First-principles data

Task: estimate the PBEsol on HSE06 geometries result for the zirconium–fluorine complex (ZrY–FO) in cubic Y2O3 (space group Ia-3, no. 206) (charge -1, spin 1/2, on the Y site with 6 O at a mean 2.28 Å, about C1 symmetry, nucleus: F with 3 Y at 2.27 to 2.38 Å, part of the defect, 2.31 Å from the atom with the most spin) (remark: in a test radical the isotropic part was over 25% off the all-electron value).
Answer: isotropic ¹⁹F hyperfine coupling constant 13.5 MHz and anisotropic ¹⁹F hyperfine constant b (A∥ = a + 2b) 2.64 MHz

Task: estimate the r²SCAN on HSE06 geometries result for F on O's site next to Zr on Hf's site in HfO2 (space group Pca21) (charge 0, spin 1/2, on the O site with 3 Hf at a mean 2.10 Å, about C1 symmetry, nucleus: F with 1 Zr at 2.21 Å, 2 Hf at 2.24 to 2.26 Å and 1 O at 2.45 Å, part of the defect, 2.21 Å from the atom with the most spin) (remark: the electron may be partly the host's own; in a test radical the isotropic part was over 25% off the all-electron value).
Answer: isotropic ¹⁹F hyperfine coupling constant 5.76 MHz and anisotropic ¹⁹F hyperfine constant b (A∥ = a + 2b) 7.34 MHz

Q: What does r²SCAN on HSE06 geometries give for As on Ge's site next to F on O's site in rutile GeO2 (space group P42/mnm) (charge +1, spin 1/2, about Cs symmetry, nucleus: F with 2 Ge at 1.92 to 1.98 Å, part of the defect, 2.25 Å from the atom with the most spin) (remark: this charge is never the stable one; in a test radical the isotropic part was over 25% off the all-electron value)?
A: The isotropic ¹⁹F hyperfine coupling constant is 536 MHz and the anisotropic ¹⁹F hyperfine constant b (A∥ = a + 2b) is 94.2 MHz.

Task: estimate the HSE06 result for the hafnium–fluorine complex (HfAl–FO) in theta-Al2O3 (charge -1, spin 1/2, on the O site with 3 Al at a mean 1.83 Å and the Al site with 6 O at a mean 1.93 Å, about C1 symmetry, nucleus: F with 2 Al at 1.88 to 1.93 Å and 1 Hf at 2.20 Å, part of the defect, 2.2 Å from the atom with the most spin) (remark: in a test radical the isotropic part was over 25% off the all-electron value).
Answer: isotropic ¹⁹F hyperfine coupling constant 40.5 MHz and anisotropic ¹⁹F hyperfine constant b (A∥ = a + 2b) 34.7 MHz

Task: estimate the r²SCAN on HSE06 geometries result for the lithium–fluorine complex (LiGa–FO) in beta-Ga2O3 (charge +1, spin 1, on the Ga site with 4 O at a mean 1.84 Å and the O site with 3 Ga at a mean 1.91 Å, about Cs symmetry, nucleus: F with 1 Li at 1.88 Å and 2 Ga at 2.04 Å, part of the defect, 3.02 Å from the atom with the most spin) (remark: in a test radical the isotropic part was over 25% off the all-electron value).
Answer: isotropic ¹⁹F hyperfine coupling constant -1.90 MHz and anisotropic ¹⁹F hyperfine constant b (A∥ = a + 2b) 3.58 MHz

Task: estimate the HSE06 result for the nitrogen–fluorine complex (NO–FO) in anatase TiO2 (charge +1, spin 1/2, about Cs symmetry, nucleus: F with 3 Ti at 2.05 to 2.26 Å, part of the defect, 2.54 Å from the atom with the most spin) (remark: this charge is never the stable one; in a test radical the isotropic part was over 25% off the all-electron value).
Answer: isotropic ¹⁹F hyperfine coupling constant -9.21 MHz and anisotropic ¹⁹F hyperfine constant b (A∥ = a + 2b) -4.37 MHz

Task: estimate the DD-PBE0 on HSE06 geometries result for F on O's site next to Y on Zr's site in ZrSiO4 (space group I41/amd) (charge +1, spin 1/2, about C1 symmetry, nucleus: F with 1 Si at 1.66 Å, 1 Y at 2.34 Å and 1 Zr at 2.57 Å, part of the defect, 3.02 Å from the atom with the most spin).
Answer: isotropic ¹⁹F hyperfine coupling constant -2.56 MHz, anisotropic ¹⁹F hyperfine constant b (A∥ = a + 2b) 4.22 MHz and site spin magnetisation (Voronoi-cell integration) 0.001 electrons

Q: What does r²SCAN on HSE06 geometries give for the nitrogen–fluorine complex (NO–FO) in tetragonal rutile SnO2 (charge +1, spin 1/2, about C2v symmetry, nucleus: F with 3 Sn at 2.16 to 2.24 Å, part of the defect, 2.66 Å from the atom with the most spin) (remark: in a test radical the isotropic part was over 25% off the all-electron value)?
A: The isotropic ¹⁹F hyperfine coupling constant is -34.4 MHz and the anisotropic ¹⁹F hyperfine constant b (A∥ = a + 2b) is 3.57 MHz.